{"formula": "CaPbSnTe3", "sg": "Imm2", "case": "temperature: 300", "xc": "Boltzmann equation in PBEsol", "mean lattice thermal conductivity at 300 K by the Boltzmann equation in PBEsol [W/(m K)]": 1.82, "lattice thermal conductivity in its worst direction at 300 K by the Boltzmann equation in PBEsol [W/(m K)]": 1.20, "ratio of the best direction's lattice thermal conductivity to the worst's at 300 K by the Boltzmann equation in PBEsol": 2.46, "mean width of the phonons, as a share of their frequency, at 300 K by the Boltzmann equation in PBEsol [%]": 3.34, "share of the lattice thermal conductivity that is tunnelling between modes at 300 K by the Boltzmann equation in PBEsol [%]": 9.06}
{"formula": "MgZn2Sb3", "sg": "P21/c, #14", "case": "temperature: 300", "xc": "Boltzmann equation in PBEsol", "mean lattice thermal conductivity at 300 K by the Boltzmann equation in PBEsol [W/(m K)]": 0.80, "lattice thermal conductivity in its worst direction at 300 K by the Boltzmann equation in PBEsol [W/(m K)]": 0.74, "ratio of the best direction's lattice thermal conductivity to the worst's at 300 K by the Boltzmann equation in PBEsol": 1.19, "mean width of the phonons, as a share of their frequency, at 300 K by the Boltzmann equation in PBEsol [%]": 5.17, "share of the lattice thermal conductivity that is tunnelling between modes at 300 K by the Boltzmann equation in PBEsol [%]": 22.29}
{"formula": "RbK2InAs2", "sg": "Ibam, #72", "case": "temperature: 300", "xc": "Boltzmann equation in PBEsol", "mean lattice thermal conductivity at 300 K by the Boltzmann equation in PBEsol [W/(m K)]": 0.50, "lattice thermal conductivity in its worst direction at 300 K by the Boltzmann equation in PBEsol [W/(m K)]": 0.46, "ratio of the best direction's lattice thermal conductivity to the worst's at 300 K by the Boltzmann equation in PBEsol": 1.17, "mean width of the phonons, as a share of their frequency, at 300 K by the Boltzmann equation in PBEsol [%]": 6.50, "share of the lattice thermal conductivity that is tunnelling between modes at 300 K by the Boltzmann equation in PBEsol [%]": 30.00}
{"formula": "BeGeP2", "sg": "I-42d, #122", "case": "temperature: 300", "xc": "Boltzmann equation in PBEsol", "mean lattice thermal conductivity at 300 K by the Boltzmann equation in PBEsol [W/(m K)]": 57.46, "lattice thermal conductivity in its worst direction at 300 K by the Boltzmann equation in PBEsol [W/(m K)]": 57.15, "ratio of the best direction's lattice thermal conductivity to the worst's at 300 K by the Boltzmann equation in PBEsol": 1.02, "mean width of the phonons, as a share of their frequency, at 300 K by the Boltzmann equation in PBEsol [%]": 0.24, "share of the lattice thermal conductivity that is tunnelling between modes at 300 K by the Boltzmann equation in PBEsol [%]": 0.33}
{"formula": "CaSn4Te5", "sg": "I4/m, #87", "case": "temperature: 300", "xc": "Boltzmann equation in PBEsol", "mean lattice thermal conductivity at 300 K by the Boltzmann equation in PBEsol [W/(m K)]": 2.29, "lattice thermal conductivity in its worst direction at 300 K by the Boltzmann equation in PBEsol [W/(m K)]": 2.00, "ratio of the best direction's lattice thermal conductivity to the worst's at 300 K by the Boltzmann equation in PBEsol": 1.44, "mean width of the phonons, as a share of their frequency, at 300 K by the Boltzmann equation in PBEsol [%]": 3.52, "share of the lattice thermal conductivity that is tunnelling between modes at 300 K by the Boltzmann equation in PBEsol [%]": 12.29}
{"formula": "ReTeS", "sg": "F-43m, #216", "case": "temperature: 300", "xc": "Boltzmann equation in PBEsol", "mean lattice thermal conductivity at 300 K by the Boltzmann equation in PBEsol [W/(m K)]": 11.36, "lattice thermal conductivity in its worst direction at 300 K by the Boltzmann equation in PBEsol [W/(m K)]": 11.36, "ratio of the best direction's lattice thermal conductivity to the worst's at 300 K by the Boltzmann equation in PBEsol": 1.00, "mean width of the phonons, as a share of their frequency, at 300 K by the Boltzmann equation in PBEsol [%]": 0.30, "share of the lattice thermal conductivity that is tunnelling between modes at 300 K by the Boltzmann equation in PBEsol [%]": 1.00}
{"formula": "CuGaGe2P4", "sg": "I-4, #82", "case": "temperature: 300", "xc": "Boltzmann equation in PBEsol", "mean lattice thermal conductivity at 300 K by the Boltzmann equation in PBEsol [W/(m K)]": 51.69, "lattice thermal conductivity in its worst direction at 300 K by the Boltzmann equation in PBEsol [W/(m K)]": 48.28, "ratio of the best direction's lattice thermal conductivity to the worst's at 300 K by the Boltzmann equation in PBEsol": 1.11, "mean width of the phonons, as a share of their frequency, at 300 K by the Boltzmann equation in PBEsol [%]": 0.44, "share of the lattice thermal conductivity that is tunnelling between modes at 300 K by the Boltzmann equation in PBEsol [%]": 0.24}
{"formula": "BaSnGeSbAs", "sg": "P42", "case": "temperature: 300", "xc": "Boltzmann equation in PBEsol", "remark": "without scattering by electrons", "mean lattice thermal conductivity at 300 K by the Boltzmann equation in PBEsol [W/(m K)]": 0.34, "lattice thermal conductivity in its worst direction at 300 K by the Boltzmann equation in PBEsol [W/(m K)]": 0.32, "ratio of the best direction's lattice thermal conductivity to the worst's at 300 K by the Boltzmann equation in PBEsol": 1.13}
{"formula": "Tl2Ta2Si3O12", "sg": "P213", "case": "temperature: 300", "xc": "Boltzmann equation in PBEsol", "mean lattice thermal conductivity at 300 K by the Boltzmann equation in PBEsol [W/(m K)]": 0.72, "lattice thermal conductivity in its worst direction at 300 K by the Boltzmann equation in PBEsol [W/(m K)]": 0.72, "ratio of the best direction's lattice thermal conductivity to the worst's at 300 K by the Boltzmann equation in PBEsol": 1.00, "mean width of the phonons, as a share of their frequency, at 300 K by the Boltzmann equation in PBEsol [%]": 6.90, "share of the lattice thermal conductivity that is tunnelling between modes at 300 K by the Boltzmann equation in PBEsol [%]": 79.63}
{"formula": "zincblende gallium nitride", "case": "temperature: 300", "xc": "Boltzmann equation in PBEsol", "mean lattice thermal conductivity at 300 K by the Boltzmann equation in PBEsol [W/(m K)]": 215.61, "lattice thermal conductivity in its worst direction at 300 K by the Boltzmann equation in PBEsol [W/(m K)]": 215.61, "ratio of the best direction's lattice thermal conductivity to the worst's at 300 K by the Boltzmann equation in PBEsol": 1.00, "mean width of the phonons, as a share of their frequency, at 300 K by the Boltzmann equation in PBEsol [%]": 0.20, "share of the lattice thermal conductivity that is tunnelling between modes at 300 K by the Boltzmann equation in PBEsol [%]": 1.00, "experiment": "GaN (P63mc): thermal conductivity 2 W/(cm K) (approximate)"}
{"formula": "Ga3Rh5O12", "sg": "R3, #146", "case": "temperature: 300", "xc": "Boltzmann equation in PBEsol", "mean lattice thermal conductivity at 300 K by the Boltzmann equation in PBEsol [W/(m K)]": 24.47, "lattice thermal conductivity in its worst direction at 300 K by the Boltzmann equation in PBEsol [W/(m K)]": 24.43, "ratio of the best direction's lattice thermal conductivity to the worst's at 300 K by the Boltzmann equation in PBEsol": 1.00, "mean width of the phonons, as a share of their frequency, at 300 K by the Boltzmann equation in PBEsol [%]": 0.83, "share of the lattice thermal conductivity that is tunnelling between modes at 300 K by the Boltzmann equation in PBEsol [%]": 1.33}
{"formula": "CdSbAs", "sg": "Pna21, #33", "case": "temperature: 300", "xc": "Boltzmann equation in PBEsol", "mean lattice thermal conductivity at 300 K by the Boltzmann equation in PBEsol [W/(m K)]": 2.76, "lattice thermal conductivity in its worst direction at 300 K by the Boltzmann equation in PBEsol [W/(m K)]": 2.60, "ratio of the best direction's lattice thermal conductivity to the worst's at 300 K by the Boltzmann equation in PBEsol": 1.13, "mean width of the phonons, as a share of their frequency, at 300 K by the Boltzmann equation in PBEsol [%]": 1.90, "share of the lattice thermal conductivity that is tunnelling between modes at 300 K by the Boltzmann equation in PBEsol [%]": 2.23}